First-principles data

When zinc-blende AlP (+2.4% uniaxial strain along [001], other dimensions held) is calculated with GW (G0W0@PBE), the calculated energy gap is 2.31 eV. Experiment gives unstrained AlP (F-43m) a band gap of 2.45 eV (300 K, indirect).
We ran DFT-r2SCAN on AlB2-type LuB2 (space group P6/mmm) and found that its in-plane ρλ product is 10.29 10⁻¹⁶ Ω m² and its c-axis resistivity scaling figure of merit (ρ0λ) is 12.32 10⁻¹⁶ Ω m².